DFT results

Crystal; System; Theory; Remark; Result
Q³ α-cristobalite SiO2(101) surface (4.9 SiOH nm⁻²); band of the antisymmetric deformation of SiH3 bonded to O (2 modes per cell) at the reacting site before the step O-SiH3* + H2O → O-SiH2(OH)* + H2 (earlier: SiH3(NiPr2) binds at O-H and loses NiPr2 as HNiPr2), 1.6 nm² cell; DFT (PBEsol); "not checked against measurements; rough, from few k-points"; IR band intensity per simulation cell (sum over both field directions parallel to the surface) 130 km/mol
otherwise H-terminated Si(001)-2×1; "band of the Si-H stretch of SiH2 bonded to two Si (the lower in wavenumber of 2 such; one mode per cell) at the reacting site before the step Cl* + H* → HCl(g) (with one atom from each of two neighbouring top atoms that aren't dimerised (SiH-Cl and SiH-H); each site atom also has an outer H), 2.4 nm² cell"; DFT (PBEsol); not checked against measurements; infrared band strength per cell for out-of-plane polarisation 2.9 km/mol
β-Si3N4(0001) surface terminated with 6.0 NH2 and 6.0 NH per nm²; band of the wag of NH2 bonded to Si (3 modes per cell), 1.5 nm² cell; DFT (PBEsol); "not checked against measurements; less sure, as it couples to atoms that were held"; infrared band strength per cell for out-of-plane polarisation 12 km/mol